Calculations on La4InGe2 in I-42d with DFT-r2SCAN yield a formation energy from the elements of -0.8 eV/atom.